ordered Hf0.75Zr0.25O2 [P-4m2], biaxially strained by +2.4% in the (001) plane; RPBE; energy relative to the unstrained cell: 20.99 meV/atom; mean in-plane stress, positive in tension: 11.66 GPa